Calculated properties

Compound & Space group & Functional & Result \\
\hline
MnSnF$_{6}$ & R-3, No. 148 & r2SCAN with spin–orbit coupling & magnetic anisotropy energy density 0.013 MJ/m³; MAE 0.0095 meV per magnetic atom \\
Eu$_{3}$Re$_{2}$O$_{10}$ & C2/m, No. 12 & HSE06 & computed E$_{g}$ 0.00 eV \\
V$_{3}$CrIr$_{4}$ & Cmmm, No. 65 & r2SCAN & incompressibility 261 GPa \\
NaAuS$_{4}$O$_{14}$ & P2$_{1}$/c, No. 14 & r2SCAN & incompressibility 17 GPa \\
Rb$_{2}$NaNbOF$_{5}$ & I4mm, No. 107 & r2SCAN shifted to the HSE06 gap & RI (long-wavelength limit) 1.54; clamped-ion dielectric permittivity ε(∞) 2.36; real part of the complex refractive index at 589 nm 1.55; long-wavelength Δn 0.106; birefringence at a wavelength of 589 nm 0.113; constringence 65 \\
TlPbSbBr$_{6}$ & P-31c, No. 163 & HSE06 & computed E$_{g}$ 2.70 eV \\
ZrTi$_{2}$Zn & P4/mmm, No. 123 & r2SCAN & imaginary part of the dielectric constant due to interband transitions at 0.5 eV 79; imaginary part of the dielectric constant due to interband transitions at 0.75 eV 66; imaginary part of the dielectric constant due to interband transitions at 1 eV 47; imaginary part of the dielectric constant due to interband transitions at 1.25 eV 37; imaginary part of the dielectric constant due to interband transitions at 1.5 eV 33; imaginary part of the dielectric constant due to interband transitions at 2 eV 23 \\
MgPd$_{9}$In$_{2}$ & P4/mmm, No. 123 & r2SCAN & mean atoms-in-molecules (AIM) basin volume for Mg 5.4 Å^3; mean atoms-in-molecules (AIM) basin volume for Pd 17.1 Å^3; mean atoms-in-molecules (AIM) basin volume for In 14.5 Å^3 \\
Ta$_{5}$CuS & F-43m, No. 216 & r2SCAN & optical dielectric constant (real part, 633 nm) 5.4; ε$_{2}$ at 633 nm 23 \\
Zr3NbO & Pm-3m & r2SCAN & formation energy -1.12 eV/atom \\
Y$_{7}$Zn & P4/mmm, No. 123 & r2SCAN & density of states at the Fermi energy 0.94 per eV per atom \\
Ba$_{3}$Au$_{3}$Zn$_{8}$ & Immm, No. 71 & r2SCAN & formation energy -0.37 eV/atom \\